Simulation summary

La2Pt3InSi4 [P-4m2, no. 115], neutral missing Pt atom (5-fold site), 30-site supercell, all Δμ = 0 relative to the elemental phases by PET-OMAD-S (machine-learned potential) → formation energy 2.04 eV
Sr2FeNbO6 [P21/c, no. 14], neutral missing O atom (site 3 of 3), calculated in a cell of 40 atoms by PBEsol0 (remark: not the ground state) → calculated widest gap near the Fermi level 1.175 eV, calculated gap between filled and empty levels 0.000 eV, net spin moment of the cell 18 μB, largest spin moment on one atom 4.073 μB [measured: undoped Sr2FeNbO6 (cubic double perovskite, Fm-3m): band gap 2.06 eV]
ordered Mg0.5Hg0.5O [C2/c, no. 15], (0 0 1) face, film thickness 10.7 Å by rSCAN → ionization potential 6.06 eV
IrRhPd [P-3m1, no. 164], (10-10) face, film thickness 7.0 Å by hybrid DFT (HSE06) → density of states within about 0.2 eV of the Fermi level 0.812 states/eV per atom
Cs4KCuO2Se [P4/mmm, no. 123] by mBEEF → calculated widest gap near the Fermi level 1.227 eV, calculated gap between filled and empty levels 1.227 eV
Nb3W [R-3m, no. 166], neutral W antisite on the Nb site, calculated in a cell of 32 atoms by DFT (r2SCAN) → mean outward shift of the defect site's first shell of neighbours -0.026 Å, largest shift of a host atom 0.029 Å
Y3MoC3 [Cmcm, no. 63], neutral missing Y atom (site 1 of 2), calculated in a cell of 28 atoms by r²SCAN+SOC → density of states within about 0.4 eV of the Fermi level 0.246 states/eV per atom
Mg3Ag2Ga9 [C2/m, no. 12], (0 1 0) face, film thickness 9.6 Å by hybrid DFT (HSE06) → work function 4.33 eV